First-principles data

(13-1) monoclinic BiNO5Sr surface in #8; r2SCAN meta-GGA; surface energy: 0.46 J/m2
güggenite (Cu2MgO3); r2SCAN meta-GGA; formation energy: -1.47 eV/atom